{"formula": "CuHg2AlS4", "sg": "I-4, no. 82", "xc": "the RPA on a reaction (on r²SCAN's orbitals)", "RPA reaction energy for release of solid S [eV per S atom]": 0.36}